DFT results

a learned potential (on structures that it relaxed and DFT didn't) run on Rb4Nb9O16 (Cm), ion: Rb, by: vacancy, directions: 1 finished: E_m(V_Rb) along the lowest-barrier path (MLIP) = 0.91 eV